DFT results

wurtzite gallium nitride (space group P6$_3$mc), Rh on the Ga site, charge 0, spin 1, about C3v symmetry, nucleus: Ga with 4 N at 1.94 to 1.96 Å, 3.22 Å from the atom with the most spin, mean of 3 alike; r2SCAN on HSE06 geometries (remark: the sign means little, as η is near 1); nuclear quadrupole coupling constant (NQCC) of gallium-69 6.36 MHz